[r2SCAN+D3(BJ)-ATM+SOC] GaZnAsS [R3m, no. 160], Sn_Ga, site fraction 1/13 (remark: doubtful: it includes the strain energy of another functional's geometry): substitutional energy = 2.0 eV
[SCAN+rVV10] D019 Ir₃Mo, Cr_Ir, site fraction 1/18 (remark: doubtful: it includes the strain energy of another functional's geometry): substitutional energy = 0.1 eV
[PET-OMat-S (machine-learned potential)] WMo9Ge6 [C2], Pb substituting for Mo (6-fold site), 1 in 18: substitutional energy = 4.0 eV
[r2SCAN meta-GGA] pyrochlore Mn₂Sc₂O₇, Cd_Sc, site fraction 1/8: substitutional energy = 8.0 eV
[rev-vdW-DF2] Ru₂HfSi₂ [I4/mmm, no. 139], Ge_Si, site fraction 1/10 (remark: doubtful: it includes the strain energy of another functional's geometry): substitutional energy = 1.0 eV
[r2SCAN+rVV10] OsCl4 [Cmmm], Sb substituting for Os, 1 in 6: substitutional energy = -1.0 eV
[HSE06 hybrid DFT] PbPdYb [P-62m, no. 189], Zr_Yb, site fraction 1/9 (remark: doubtful: it includes the strain energy of another functional's geometry): substitutional energy = 0.4 eV
[DFT (PBEsol)] MnGdSi [P4/nmm, no. 129], Sb_Si, site fraction 1/8: substitutional energy = 0.3 eV
[DFT-LDA] Ti₄P₃ [I-43d, no. 220], Se_P, site fraction 1/12 (remark: doubtful: it includes the strain energy of another functional's geometry): substitutional energy = 0.8 eV
[PET-OMAD-S (machine-learned potential)] MoHfSi [P31m, no. 157], Nb_Mo, site fraction 1/9: substitutional energy = 0.2 eV
[vdW-DF2] L12 Ga₃Sc [Pm-3m, no. 221], Cd_Ga, site fraction 1/24 (remark: doubtful: it includes the strain energy of another functional's geometry): substitutional energy = 0.4 eV
[AM05] D022 Al₃Ta [I4/mmm, no. 139], Zn_Ta, site fraction 1/9 (remark: doubtful: it includes the strain energy of another functional's geometry): substitutional energy = 2.1 eV
[DFT (PBEsol)] Cd₃Mg₂S₃Te₂ [Cm, no. 8], Sb_S (site 2 of 3), site fraction 1/9: substitutional energy = 2.2 eV
[r2SCAN meta-GGA] Ga₂InY₅ [Fmmm, no. 69], Tl_In, site fraction 1/4: substitutional energy = 0.2 eV
[rMS-RPBEl] CrInO₂ [R-3m, no. 166], Hg_In, site fraction 1/7 (remark: doubtful: it includes the strain energy of another functional's geometry): substitutional energy = 0.7 eV
[r2SCAN+rVV10] Nb₃Ta₂CN₄ [P-6m2, no. 187], niobium-site vanadium (site 2 of 2), site fraction 1/12: substitutional energy = 0.5 eV